Q: What does r2SCAN give for Ga at the Σ9 (221)[1-10] symmetric tilt grain boundary in fcc Cu (most stable site, one solute atom per 0.77 nm²)?
A: The nearest Cu neighbour distance from the Ga solute is 2.39 Å, the net atomic charge of the Ga solute (Bader) is 0.23 e and the Voronoi cell volume of the Ga solute is 12.1 Å³.